Calculated properties

formula; case; theory; remark; lg(r/s⁻¹) per free surface site at 25 °C, starting from the gas at a pressure of 1 Torr; lg(r/s⁻¹) per free surface site at 250 °C, starting from the gas at a pressure of 1 Torr; lg(r/s⁻¹) per free surface site at 600 °C, starting from the gas at a pressure of 1 Torr; log10 of the first-order rate constant in s⁻¹ for reaction of the adsorbed reactant at 25 °C; log10 of the first-order rate constant in s⁻¹ for reaction of the adsorbed reactant at 250 °C; log10 of the first-order rate constant in s⁻¹ for reaction of the adsorbed reactant at 600 °C
clean m-WO3(001); etch step CH2F2(g) → CH2F (on 1 O) + F (on 1 W) (CH2F2 breaking its C-F bond), 1.08 nm² cell; transition-state theory on ωB97M-V//r2SCAN+rVV10; not checked against measurements; -16.4; -9.0; -4.9; -14.6; -3.3; 2.7